First-principles data

Ga-Zn-O in the amorphous phase (Ga:Zn at. ratio 1:2), Ga atom (bonded to 4 O; 3.57 Å from the defect) at an O vacancy (charge 0; the missing O was bonded to 1 Ga and 2 Zn; nearest metals Ga at 1.5 Å, Zn at 1.6 Å, Zn at 2.0 Å, Ga at 3.1 Å and Zn at 3.6 Å)
functional: r²SCAN
remark: not checked against measurements; a learned potential made the glass; with the core hole its sign may differ
ΔEB(Ga 1s, initial state) with respect to the pristine-film Ga average: -0.19 eV
initial-state Ga 1s core-level shift (CLS) from the same atom's binding energy in the pristine structure: -0.09 eV

polar o-phase (Pca21) HfO2 (101) film with 8 layers of metal ions and vacuum on both sides, polar axis along c, under -3% biaxial strain, 1 OH⁻ adsorbed on the positive surface and 1 H⁺ on the negative surface per 34 Å² cell
functional: PBEsol on r2SCAN+rVV10 geometries
remark: not checked against measurements; sensitive to the arrangement of H
vacuum-level shift on going from the negatively to the positively polarised face: 0.07 eV

amorphous mixed oxide of indium, gallium and zinc in the atomic proportions 2:1:1, O atom (bonded to 2 In and 1 Ga; 3.34 Å from the defect) at an O vacancy (charge 0; the missing O was bonded to 2 In and 1 Ga; nearest metals In at 1.6 Å, In at 1.8 Å, In at 2.7 Å, Ga at 2.8 Å and Ga at 3.4 Å)
functional: r²SCAN
remark: such values missed their lab check; a learned potential made the glass
¹⁷O quadrupole coupling C_Q (eQV_zz/h): 6.01 MHz
asymmetry ηQ of the quadrupole coupling tensor: 0.51

CuAu-ordered GaAlAs2 [P-4m2], Fe_Ga, ordered phase of the alloy
functional: r²SCAN
Bader charge on Fe for defect charge state q = 0: 0.86 e
Bader charge on Fe for defect charge state q = -1: 0.75 e

CH3CH2CH2* → CH3CH2CH* + H* on Ir(111)
functional: harmonic transition-state theory on rev-vdW-DF2
remark: this method missed its lab check on barriers
log10 of the forward rate constant in s⁻¹ at 200 °C: 10.9
log10 of the forward rate constant in s⁻¹ at 300 °C: 11.3
log10 of the forward rate constant in s⁻¹ at 400 °C: 11.5
log10 of the reverse rate constant in s⁻¹ at 300 °C, per site at unit coverages: 8.5

otherwise bare AlN(0001) with a 2x2 array of Al adatoms, reaction H2O(g) → OH* + H* (dissociative adsorption; OH goes to the Al rest atom and H to the Al adatom) at an adatom and the nearest rest atom (bare Al and bare Al), simulation cell of area 1.00 nm²
functional: r2SCAN+rVV10
TS bond length of the new O-Al bond: 1.80 Å
TS bond length of the new H-Al bond: 1.98 Å
saddle-point distance R(O···H) of the bond broken in the reaction: 1.35 Å
imaginary wavenumber of the transition state (lower limit): 1208 cm^-1

pristine TiN(100), reaction [C4H9S]* + SiH2I2 → I* + [C4H9S]SiH2I at a full inhibitor layer of butanethiol (bound by BuSH → C4H9S* + ½ H2; 5.6 per nm²), 1.78 nm² periodic slab, gas held at 10 Pa
functional: transition-state theory on optB88-vdW//r2SCAN+rVV10
remark: not checked against measurements; a higher saddle may lie on the way; an unconfirmed saddle; other bonds change too; the reference layer relaxed to a lower form; with estimated vibrations
log₁₀ of the net reaction rate per surface site (s⁻¹) at 250 °C, side reactions ignored: -14.1
log₁₀ of the net reaction rate per surface site (s⁻¹) at 400 °C, side reactions ignored: -10.9
log₁₀ of the net reaction rate per surface site (s⁻¹) at 550 °C, side reactions ignored: -8.8

methyl-functionalized amorphous SiO2 (model of SiOCH) with 2.8 Si-CH3/nm² and 1.4 OH/nm², NH3 adsorbed on a full inhibitor layer of bis(dimethylamino)dimethylsilane (bound by SiMe2(NMe2)2 + H* → SiC4H12N* + C2H7N; 0.7 per nm²), supercell area of 1.45 nm²
functional: transition-state theory on r2SCAN+rVV10
remark: this method missed its lab check on layers' densities and losses; one patch of a glass that a learned potential made; the slab may have a lower form
Arrhenius activation energy of molecular desorption at 250 °C: 0.25 eV
log10 of the pre-exponential factor for molecular desorption in s⁻¹ at 250 °C: 14.1
log10 of the molecular desorption rate constant in s⁻¹ at 150 °C: 11.1
log10 of the molecular desorption rate constant in s⁻¹ at 250 °C: 11.6
log10 of the molecular desorption rate constant in s⁻¹ at 350 °C: 12.0
log10 of the molecular desorption rate constant in s⁻¹ at 450 °C: 12.3

pristine RuAl(110), O atom (bonded to C; one of 3 alike) of intact adsorbed Mo(CO)6, adsorption density 1.00 nm⁻²
functional: r2SCAN on r2SCAN+rVV10 geometries
remark: at best metastable, as a reacted form is lower; a charge-transfer final state, so the main line may lie higher
atoms-in-molecules (AIM) charge on O with the core vacancy present and its charge counted: -0.71 e
Bader electron gain ΔN of the adsorbate in response to core ionization (overestimates the transferred charge): 0.85

bare (111) face of copper, reaction [C5H3N]H* + RuO4 → [C5H3N]ORuO2(OH)* at a full inhibitor layer of pyridine (bound by pyridine → C5H4N* + ½ H2; 4.7 per nm²), supercell area of 1.48 nm²
functional: rev-vdW-DF2//r2SCAN+rVV10
remark: not checked against measurements
transition-state energy relative to the separated reactants: -0.62 eV
activation barrier from the adsorbed state: 1.01 eV
ΔE_rxn (separated reactants → adsorbed products): -1.92 eV

chlorine incorporated in place of oxygen in an amorphous oxide of In, Ga and Zn in the atomic ratio 2:1:2, O site, original bond lengths Zn–O 1.88 Å, Ga–O 2.07 Å, In–O 2.16 and 2.34 Å, EF at the CBM, referenced to ½Cl2 and ½O2
functional: HSE06
remark: a learned potential made the glass; not checked against measurements; one site in one model
E_form, charge state +1: 1.97 eV
E_form, charge state -1: 3.13 eV

atomic O adsorbed on bare WC(0001), ending in W, 1.14/nm² coverage
functional: RPBE
shortest O-W bond length between adsorbate and surface: 2.08 Å

tetragonal PbTiO3 [P4mm], Cr on Ti's site
functional: DD-RSH-CAM
remark: a further charge may be stable; this method missed its lab check
minimum stable charge state: -1 e

Σ37 (743)[-111] symmetric tilt grain boundary in bcc Mo
functional: PBEsol + Landauer transport
remark: the same calculation in r2SCAN missed its lab check
area-specific resistance: 0.717 fΩ m²
average electron reflection coefficient: 47.0 %
ballistic Landauer conductance per unit area: 0.6560 ×10¹⁵ S/m²

amorphous mixed oxide of indium, gallium and zinc in the atomic proportions 1:2:1, O atom (bonded to 2 In and 1 Ga; 3.18 Å from the defect) at interstitial H (charge -1; as H on metal; nearest metals Ga at 1.7 Å, In at 2.1 Å, In at 2.4 Å, Zn at 2.8 Å and In at 3.0 Å)
functional: LAK on r2SCAN geometries
remark: such values missed their lab check; a learned potential made the glass; usually not the lowest form at this charge; includes a lasting rearrangement of the glass
¹⁷O quadrupole coupling C_Q (eQV_zz/h): 4.57 MHz

elemental silicon, N_Si, charge +1, Td symmetry, atom: the defect's N, with 4 Si as neighbours
functional: r²SCAN
on-site force constant along the stiffest axis (all other atoms fixed): 9.15 eV/Å²
second-largest eigenvalue of the single-atom Hessian (all other atoms frozen): 9.13 eV/Å²
on-site force constant along the softest direction (all other atoms fixed): 8.80 eV/Å²